DFT results

DFT (r2SCAN) predicts that the Shockley partial with its Burgers vector at 30° to the dislocation line in BAs [F-43m] (Burgers vector 1/6⟨112⟩, line along ⟨110⟩, glide plane (111), core structure: glide set, with its core atoms paired along the line, dipole array with cores 16 Å apart) (remark: not checked against measurements) has a θ_min at the As core of 93 degrees, a θ_max at the As core of 125 degrees, a min. ΔV_Voronoi/V_bulk, As core of -4.6 % and a maximum Voronoi volumetric strain of an atom at the As core, relative to bulk of 12.8 %. DFT (r2SCAN) gives the Frank partial bounding an extrinsic stacking fault in ZnTe [F-43m] (Burgers vector 1/3⟨111⟩, line along ⟨110⟩, fault plane (111), lowest core structure found, dipole array with cores 22 Å apart) (remark: not checked against measurements) a θ_min at the Zn core of 75 degrees, a θ_max at the Zn core of 151 degrees, a min. ΔV_Voronoi/V_bulk, Zn core of -9.9 % and a maximum Voronoi volumetric strain of an atom at the Zn core, relative to bulk of 7.8 %. DFT (r2SCAN) gives the Shockley partial with its Burgers vector at 90° to the dislocation line in AlAs [F-43m] (Burgers vector 1/6⟨112⟩, line along ⟨110⟩, glide plane (111), core structure: glide set, with the single-period reconstruction, dipole array with cores 20 Å apart) (remark: not checked against measurements; the cell has little or no gap, so it may not be converged) a θ_min at the As core of 89 degrees and a θ_max at the As core of 139 degrees. DFT (r2SCAN) gives the sessile 1/6⟨20-23⟩ partial bounding an I1 basal stacking fault in ZnO [P63mc] (Burgers vector 1/6⟨2-203⟩, line along ⟨11-20⟩, fault plane (0001), lowest core structure found, dipole array with cores 13 Å apart) (remark: not checked against measurements) a θ_min at the Zn core of 77 degrees, a θ_max at the Zn core of 131 degrees, a min. ΔV_Voronoi/V_bulk, Zn core of -8.5 % and a maximum Voronoi volumetric strain of an atom at the Zn core, relative to bulk of 14.9 %. DFT (r2SCAN) gives the Shockley partial with its Burgers vector at 90° to the dislocation line in GaAs [F-43m] (Burgers vector 1/6⟨112⟩, line along ⟨110⟩, glide plane (111), core structure: glide set, with the double-period reconstruction, dipole array with cores 20 Å apart) (remark: not checked against measurements) a θ_min at the As core of 94 degrees, a θ_max at the As core of 133 degrees, a min. ΔV_Voronoi/V_bulk, As core of -6.0 % and a maximum Voronoi volumetric strain of an atom at the As core, relative to bulk of 6.9 %.